DFT results

Task: estimate the rev-vdW-DF2 result for the reaction Al(C2H5)3* → Al(C2H5)2* + C2H5* on Al/Ni-terminated NiAl(110) precovered with 12.8 Al per nm² (0.94 nm² cell) (remark: this method missed its lab check on clean surfaces' barriers; an adsorbed state may be short-lived; no saddle, as the path falls straight to the products).
Answer: forward barrier on the proposed reaction coordinate, measured from the adsorbed reactant 0.00 eV